* V2CrS4Se2 in P3m1, +2.25% biaxial strain in the (0001) plane: r²SCAN+rVV10 electronic DOS in a window of about ±0.2 eV centered on the Fermi energy 0.367 states/eV per atom, near-EF spin polarization 21.55 %, maximum local spin moment 2.408 Bohr magnetons
* Sc2Zr3Co2 in C2/m, under 6 GPa pressure: DFT-HSE06 electronic DOS in a window of about ±0.2 eV centered on the Fermi energy 0.800 states/eV per atom
* SrBaSb in I4/mmm, on the lattice of SrCaSb: vdW-DF-cx electronic DOS in a window of about ±0.2 eV centered on the Fermi energy 0.422 states/eV per atom
* V2IrRh in Cmmm, +5.4% shear deformation between [100] and [001]: v2-sregTM electronic DOS in a window of about ±0.2 eV centered on the Fermi energy 0.647 states/eV per atom
* LaRuC2 in Cmcm, +4.5% shear deformation between [001] and [100]: LAK electronic DOS in a window of about ±0.2 eV centered on the Fermi energy 0.461 states/eV per atom
* Ti4RuCu3 in Pmm2: DFT-PBEsol electronic DOS in a window of about ±0.2 eV centered on the Fermi energy 0.817 states/eV per atom
* TiMoIr2Co4 in Amm2: AM05 electronic DOS in a window of about ±0.2 eV centered on the Fermi energy 0.835 states/eV per atom
* cubic perovskite BaNbO3 in Pm-3m: DFT-PBEsol electronic DOS in a window of about ±0.2 eV centered on the Fermi energy 0.243 states/eV per atom